Simulation summary

Crystal & Symmetry & System & Functional & Remark & Result \\
\hline
YRh$_2$As$_2$ & P4/nmm & (100) surface plane, 8.3-Å-thick slab & MS1 & doubtful: it includes the strain energy of another functional's geometry & surface energy σ 1.1 J m⁻² \\
Ca$_3$Cu$_8$Ga$_3$ & P-1 & Hf$_{\mathrm{Ca}}$ (15-fold site), site fraction 1/6 & DFT (r2SCAN) & - & electronic density of states near the Fermi level (within about 0.4 eV) 0.409 states/eV per atom \\
Pt$_4$Ag & R-3m & (10-11) surface plane, 9.5-Å-thick slab & vdW-DF-C09 & doubtful: it includes the strain energy of another functional's geometry & surface energy σ 2.3 J m⁻² \\
AuAl & P4/nmm & (001) surface plane, 5.3-Å-thick slab & TASK & doubtful & electronic density of states near the Fermi level (within about 0.2 eV) 0.249 states/eV per atom \\
Ti$_3$Co$_2$Al$_3$ & P-62m & - & DFT-PBEsol & - & frequency of the lowest Γ-point optical mode (negative values denote imaginary frequencies) 161.8 cm⁻¹ \\
HgTlInPbBr$_4$ & Cm & - & DFT-PBEsol & - & V/N 32 Å^3/atom \\
HfRuPtSi$_2$ & I-4m2 & (100) surface plane, 5.9-Å-thick slab & DFT (LDA) & - & electronic density of states near the Fermi level (within about 0.2 eV) 0.734 states/eV per atom \\
MgSc$_2$Ru$_4$Al & P4/mmm & - & MS-B86bl & - & electronic density of states near the Fermi level (within about 0.4 eV) 0.972 states/eV per atom \\
V$_5$MnFe$_4$ & P4/mmm & - & DFT-PBEsol & without LO-TO splitting & highest Γ-point phonon frequency 321 cm⁻¹ \\
Rh$_2$Ni$_3$ & - & film with its surfaces parallel to the (001) planes, roughly 13 Å in thickness, a {110} face of the cubic parent, outermost nickel substituted with copper & DFT-PBEsol & - & magnetization M 0.3 μ_B/atom \\
ScCr$_2$AlS$_6$ & R3 & - & DFT (r2SCAN) & - & lattice constant a 6.132 angstrom; c-axis length 16.69 angstrom \\
LaPdNiGe$_2$ & P4/nmm & - & DFT-PBEsol & without LO-TO splitting & highest Γ-point phonon frequency 252 cm⁻¹ \\
CrPtNi$_3$ & C2/m & (100) surface plane, 19.0-Å-thick slab & v2-sregTM & - & work function Φ 4.6 eV \\
Zr2Ni2Au & P4/mbm & (101) surface, 10.4 Å film & vdW-DF-cx & - & electronic density of states near the Fermi level (within about 0.2 eV) 0.785 states/eV per atom \\
SnGe5Se3Te3 & Cm & Bi substituting for Se (next to 6 Ge), 1 in 9 & hybrid DFT (HSE06) & - & calculated largest spacing between adjacent energy levels near the Fermi level 0.430 eV; calculated energy gap between occupied and unoccupied states 0.000 eV \\
CuCN2 & Cmcm & (100) surface, 5.9 Å film & MS0 & doubtful: the cells may differ in a second way, such as a distortion that only some of them made, so their differences needn't come from the stated change & electronic density of states near the Fermi level (within about 0.4 eV) 0.214 states/eV per atom \\
ordered AgGa$_{0.5}$Al$_{0.5}$Se$_2$ & I-4 & V$_{\mathrm{Al}}$ (q = 0), 32 atoms per supercell, pure elements as reference & DFT (r2SCAN) & - & formation energy 4.7 eV \\
ordered Sn$_{0.0625}$Si$_{0.4375}$Ge$_{0.5}$ & P-4m2 & - & hybrid DFT (HSE06) & - & calculated largest spacing between adjacent energy levels near the Fermi level 0.841 eV; calculated energy gap between occupied and unoccupied states 0.841 eV \\
MgVI$_4$ & - & v$_{\mathrm{I}}$ (q = 0) (next to 1 Mg and 2 V) in a sheet, supercell size: 36 atoms & HSEsol & - & VBM depth below vacuum 4.6 eV \\
ordered Hg$_{0.5}$Zn$_{0.5}$Se$_{0.5}$Te$_{0.5}$ & Pmn2$_1$ & (010) surface plane, 8.7-Å-thick slab & r2SCAN+SOC & - & VBM depth below vacuum 5.2 eV \\
HfTiGe & I4/mmm & (001) surface, 14.7 Å film & r2SCAN+SOC & - & calculated energy band gap 0.0 eV \\
SrPt$_2$As$_2$ & P2$_1$/c & (010) surface plane, 6.7-Å-thick slab & DFT (LDA) & - & work function Φ 4.2 eV \\
Ga$_4$NP$_2$As & Pm & Se$_{\mathrm{N}}$, site fraction 1/4 & DFT (r2SCAN) & - & lattice constant a 6.174 angstrom; unit cell dimension b 3.809 angstrom; c-axis length 6.523 angstrom; average nearest-neighbor distance at the 4-coordinate dopant site 2.542 angstrom; atomic volume change ΔΩ/Ω$_0$ 4.864 % \\
LaAg$_2$Zn & R-3m & (11-20) surface plane, 6.9-Å-thick slab & optPBE-vdW & - & electronic density of states near the Fermi level (within about 0.2 eV) 0.813 states/eV per atom \\